According to LDA on r2SCAN+rVV10 geometries, a shorted capacitor of wurtzite Al0.67Sc0.33N (0001) between Al(111) electrodes (8 cation planes thick, ordered alloy with zigzag chains of the rarer cation, fcc Al strained to fit the film, abrupt single-domain model, polarized from bottom to top, with one N moved from the film's outermost layer into the electrode at the top interface, one per 55 Å², neutral cell) (remark: not checked against measurements; an electrode reconstructed) has an energy change on moving that nitrogen atom into the electrode of 2.30 eV.

At the RPBE on r2SCAN+rVV10 geometries level, (0001)-oriented wurtzite Al₀.₆₇Sc₀.₃₃N between shorted (111)-oriented rhodium electrodes (8 cation planes thick, ordered alloy with zigzag chains of the rarer cation, fcc Rh strained to fit the film, abrupt single-domain model, polarized from bottom to top, with one N moved from the film's outermost layer into the electrode at the top interface, one per 83 Å², neutral cell) (remark: not checked against measurements) shows an energy change on moving that nitrogen atom into the electrode of 2.65 eV.